Computed values

| formula | symmetry | system | method | remark | result |
|---|---|---|---|---|---|
| *N$_{2}$H$_{4}$ + *Cl → *NH$_{2}$NH + *HCl on Mo(321) | - | - | optB88-vdW//rev-vdW-DF2 | not checked against measurements | reaction energy with each species adsorbed separately 1.67 eV |
| InGaZnO$_{4}$ in the amorphous state | - | O atom (bonded to 1 In, 1 Ga and 2 Zn; 3.27 Å from the defect) at an O vacancy holding one H (charge -1; as H on metal; the missing O was bonded to 2 Ga and 2 Zn; nearest metals Zn at 2.0 Å, Ga at 2.0 Å, Zn at 2.0 Å, Ga at 2.4 Å and Zn at 3.3 Å) | r²SCAN | such values missed their lab check; a learned potential made the glass; metals trap two of the electrons, and in HSE06 such forms are almost never as stable as charge +1 | ¹⁷O NMR quadrupolar coupling parameter C_Q 2.94 MHz; electric field gradient asymmetry parameter 0.63 |
| α-cristobalite SiO$_{2}$(101) surface with 4.9 single silanol groups per nm² | - | Cl atom (in Cl4HOSi2; bonded to Si; one of 4 alike) of the adsorbed product of the step O-Si(SiCl3)Cl2* + H2O → O-Si(SiCl3)Cl(OH)* + HCl (earlier: Si2Cl6 binds at O-H and loses Cl as HCl; SiCl3 = trichlorosilyl), coverage = 0.61/nm2 | r²SCAN ΔSCF on r²SCAN+rVV10 geometries | its lab check passed, but had no case like this; the product may have lower forms | Cl 2p3/2 binding energy (referenced to the vacuum level of the adsorbate-free surface, calibrated to one measured line) 206.08 eV |
| 4H-SiC | P6$_{3}$mc | Pd$_\text{C}$, 4H, hexagonal carbon site, +2 charge state, defect density 1e20 cm⁻³, electron-phonon scattering neglected, isotropic average | r²SCAN + T-matrix and Boltzmann transport | this method missed its lab check on dopants that give free carriers; the defect's scattering is probably a little low | phonon thermal conductivity k$_{ph}$ at 300 K for a Casimir length of 20 nm 25.0 W/m·K; phonon thermal conductivity k$_{ph}$ at 300 K for a Casimir length of 100 nm 55.6 W/m·K; phonon thermal conductivity k$_{ph}$ at 300 K for a Casimir length of 1000 nm 99.3 W/m·K |
| clean (001)-oriented C54 TiSi$_{2}$ surface | - | F atom (bonded to Si and Ti of the surface) of reacted WF6 (split into F4W (on Si and Ti), F (on Si and Ti) and F (on Ti)), coverage = 0.64/nm2 | r²SCAN on r²SCAN+rVV10 geometries | the thin slab distorts; the surface is metastable, as it has a lower form; other products may be lower | ground-state QTAIM charge of F -0.88 e; Q$_{Bader}$ of F (final state, incl. core-hole charge) -0.13 e; adsorbate Bader electron gain in the core-hole state (overstates charge transfer) 0.28 |
| F/Si(100)-(2×1) with F-Si-Si-F dimers | - | etch step (*Si)2SiF2 + HCl(g) → (*Si)SiClF2 + *SiH (HCl breaking the Si-Si back bond; once the site has reacted with 1 F2), 1.18 nm² surface cell | RPBE//r²SCAN+rVV10 | r2SCAN+rVV10 missed its lab check on barriers | activation energy from the adsorbed state 1.72 eV; transition state energy E$_{TS}$ referenced to the free reactants 1.93 eV; ΔE‡_rev 2.12 eV; effective barrier (largest energy rise from an earlier to a later state along the pathway) 1.93 eV |
| amorphous multicomponent oxide with In, Ga and Zn cations in a mole ratio of 1:4:1 | - | Zn atom (neighbours O at 1.90, 1.96, 1.98, 2.11 and 2.30 Å; nearest metal Ga at 2.70 Å; 5.19 Å from the defect) at an O vacancy (charge +1; the missing O was bonded to 1 In, 1 Ga and 1 Zn; nearest metals Ga at 1.7 Å, In at 2.0 Å, Zn at 2.5 Å, Ga at 3.2 Å and Ga at 3.5 Å) | r²SCAN | not checked against measurements; a learned potential made the glass; the isotropic part lacks core polarization; this form is never the stable one in HSE06 | ⁶⁷Zn isotropic hf coupling 9.1 MHz; smallest-magnitude principal component of the zinc-67 hyperfine interaction 8.1 MHz; ⁶⁷Zn hyperfine principal value (intermediate in magnitude) 8.4 MHz; ⁶⁷Zn hyperfine tensor eigenvalue of greatest magnitude 10.7 MHz |
| orthorhombic antipolar ZrO$_{2}$ (space group No. 61, Pbca) containing zinc on 9.38% of its cation sites and charge-balancing oxygen vacancies on 4.69% of its O sites | - | cell and ions relaxed to zero stress, single Zr$_{29}$Zn$_{3}$O$_{61}$ SQS cell | PBEsol | not checked against measurements | minimum pseudocubic lattice parameter 5.038 angstrom; intermediate edge length of the pseudocubic cell 5.092 angstrom; long-axis lattice parameter of the pseudocubic cell 5.195 angstrom |
| Ca$_{2}$Cu | Pnma | r2SCAN-optimized geometry with lattice parameters b < a < c | PBEsol + Boltzmann transport with a constant relaxation time | the same calculation in r2SCAN missed its lab check on Hall coefficients for a constant mean free path; without dispersion, so weakly bound layers or chains may lie too far apart | low-field Hall coefficient R$_{0}$ for H ∥ a at T = 295 K 0.371 ×10⁻¹⁰ m³/C; weak-field ordinary Hall coefficient at 295 K with the magnetic field along the b axis 0.720 ×10⁻¹⁰ m³/C; normal Hall coefficient at 295 K in a weak magnetic field parallel to c (negative for n-type conduction) 4.16 ×10⁻¹⁰ m³/C; ordinary Hall effect (OHE) coefficient averaged over orientations at 295 K (weak field, negative for electrons) 1.75 ×10⁻¹⁰ m³/C |
| gaseous PbOCl2 | - | name: dichlorooxolead | B2GP-PLYP-D3(BJ)//ωB97X-D3(BJ) | not checked against measurements; not a one-electron transition, so may not be a spectrum's first strong band | vertical electron detachment energy of the anion 4.81 eV |
| binding of F⁻ to [SiF$_{5}$(H$_{2}$O)]⁻ in water to give [SiF$_{6}$]²⁻ and H$_{2}$O | - | - | ωB97M-V/SMD//B3LYP-D4 with 12 explicit outer waters | this method missed its lab check; the method's mean absolute error on like measurements is 1.8 log units | log stability constant (log₁₀ K) at 25 °C 0.6; ΔG°_rxn(25 °C) -3.7 kJ/mol |
| gas-phase reaction Fe(tfac)3 → Fe(tfac)2 + tfac | - | tfac: trifluoroacetylacetonato | r²SCAN-D4//PBE0-D3(BJ) | not checked against measurements; a ground state's spin is unsure | BDE at 298 K 241.3 kJ/mol |
| beta-Ga$_{2}$O$_{3}$ | - | H$_\text{O}$, threefold-coordinated O site with two tetrahedral Ga neighbors, +1 charge state, free-carrier scattering neglected, defect concentration 1×10²⁰ cm⁻³, lattice parameters b < c < a | HSE06 (partly with r²SCAN force constants) + T-matrix and Boltzmann transport | the same calculation in r2SCAN missed its lab check on dopants that give free carriers; the defect's scattering is probably a little low | lattice thermal conductivity κ$_{lat}$ in the [100] direction at 300 K 11.4 W/m·K; lattice thermal conductivity along the b axis at 300 K 18.0 W/m·K; phonon thermal conductivity normal to the (001) plane at 300 K 15.4 W/m·K |
| amorphous Ga-Zn oxide (Ga:Zn = 1:2) | - | Zn atom (neighbours O at 1.89, 1.94, 1.95 and 1.96 Å; nearest metal Ga at 3.06 Å; 3.94 Å from the defect) at an O vacancy holding one H (charge 0; as H on metal; the missing O was bonded to 3 Ga; nearest metals Ga at 1.7 Å, Ga at 1.9 Å, Ga at 2.1 Å, Zn at 2.6 Å and Zn at 3.4 Å) | r²SCAN | a learned potential made the glass; it may ionize in a larger cell; this form is never the stable one in HSE06 | integrated s spin density within the atom's PAW sphere 0.003 electrons; spin-up minus spin-down p occupancy of the atom's PAW sphere 0.002 electrons; n$_{d}$↑ − n$_{d}$↓ in the atom's PAW sphere 0.003 electrons |
| elementary step MoO$_{2}$Br$_{2}$* + SiH$_{3}$* → MoO$_{2}$Br* + SiH$_{3}$Br* on Si-terminated Mo$_{3}$Si(110) | - | - | rev-vdW-DF2 | close to its periodic image, so may depend on the cell's size; a lower path, on which other bonds change too, may exist | molybdenum-bromine distance in the activated complex (bond being broken) 4.72 angstrom; r(Br···Si) of the newly forming bond in the transition structure 2.93 angstrom; rigid-slab imaginary frequency at the first-order saddle point, given as a positive number 42 cm^-1; Bader charge on the adsorbate in the transition state (net) -3.02 e; ZPE correction to E$_{a}$,fwd -0.01 eV |
| *CH$_{3}$CH(CH$_{3}$)N + *O → *CH$_{3}$C(CH$_{3}$)N + *OH on Ni(111) | - | - | r²SCAN+rVV10//rev-vdW-DF2 | the same calculation in rev-vdW-DF2 missed its lab check | activation energy relative to the separately adsorbed reactants 1.18 eV |
| Si$_{0.5}$Ge$_{0.5}$(100)-(2×1), with one H on each dimer atom | - | etch step (*Ge)2(*GeH)SiH + H2O(g) → (*Ge)2SiH(OH) + *GeH2 (H2O breaking the Si-Ge dimer bond), initial bond lengths at one Si site: Si–H 1.49 Å, Si–Ge 2.38, 2.39, 2.44 Å, cell area 1.22 nm² | HSE06-D3(BJ)//r²SCAN+rVV10 | not checked against measurements; one random arrangement of the alloy | ΔE$_{ads}$ before reaction (negative if bound) -0.16 eV; reaction energy ΔE$_{r}$ from the isolated reactants to the product -0.59 eV; E$_{rxn}$ at the lowest-energy site found, separated reactants → product -0.65 eV |
| gaseous SiF2I2⁻ | - | doublet, anion of: difluorodiiodosilane | ωB97X-D3(BJ) | - | charge on the Si atom from Hirshfeld population analysis (HPA) 0.21 e; partial charge per F atom (Hirshfeld) -0.24 e; partial charge per I atom (Hirshfeld) -0.36 e; Hirshfeld spin population on the Si atom 0.42; unpaired spin population on each fluorine from Hirshfeld analysis 0.02; unpaired spin population on each iodine from Hirshfeld analysis 0.27 |
| clean Si(001)-2×1, with one Sb atom in the nearest like top site that isn't bonded to the site | - | reaction SiH2Cl2(g) → SiHCl2* + H* (dissociative adsorption) at the two atoms of one dimer (bare Si and bare Si), 2.36 nm² cell | r²SCAN+rVV10 | not checked against measurements | adsorption energy of the reactant before it reacts (negative values mean binding) -0.43 eV; overall reaction energy, from the separated reactants to the product -2.45 eV; energy of reaction from isolated reactants to product, at the best site identified -2.53 eV |
| the reaction Rh(MeCp)* → Rh* + (MeCp)* on Rh(111) | - | - | r²SCAN+rVV10//rev-vdW-DF2 | this method puts whole depositions too far uphill; the slab's lower magnetic state isn't used | reaction energy with each species adsorbed separately 0.11 eV |
| monoclinic ZrO$_{2}$ of space group P21/c doped with La at a 6.25% cation-site fraction and H at a 3.12% anion-site fraction | - | cell and ions relaxed to zero stress, single Zr$_{30}$La$_{2}$O$_{62}$H$_{2}$ SQS cell | PBEsol | not checked against measurements | minimum pseudocubic lattice parameter 5.157 angstrom; intermediate edge length of the pseudocubic cell 5.238 angstrom; long-axis lattice parameter of the pseudocubic cell 5.309 angstrom |
| oxygen vacancy near the a-HfO$_{2}$/a-SiO$_{2}$ interface | - | 0.3 Å into the amorphous HfO2 from interface 1, total charge 0, reaction: the O vacancy + H2 → 2 H on its cations | RPBE + transition-state theory with a kT/h prefactor | one path at one site in one model; the H2 is bound to the site; the reactants have a lower arrangement; not checked against measurements | log10 of the ZPE-corrected forward rate constant in s⁻¹ at 125 °C 11.0; log10 of the ZPE-corrected forward rate constant in s⁻¹ at 400 °C 12.0 |
| indium gallium oxide (amorphous, 2 In per 1 Ga) | - | O atom (bonded to 3 In and 1 Ga; 2.67 Å from the defect) at interstitial H (charge +1; as a hydroxyl; nearest metals In at 2.5 Å, In at 2.6 Å, Ga at 2.6 Å, In at 2.6 Å and In at 2.7 Å) | r²SCAN | not checked against measurements; a learned potential made the glass; without the cell's charged background, about 0.2 eV higher per unit of positive charge; with the core hole its sign may differ | initial-state contribution to the O 1s binding energy shift from the average over O atoms in the defect-free film 0.20 eV; initial-state O 1s core-level shift (CLS) from the same atom's binding energy in the pristine structure 0.12 eV |
| dissociative electron capture by gaseous Hf(NCO)$_{2}$ to form the Hf(NCO)⁻ anion and neutral NCO | - | - | PBE0-D3(BJ)//ωB97X-D3(BJ) | not checked against measurements | reaction threshold energy from thermochemistry at 0 K 4.76 eV |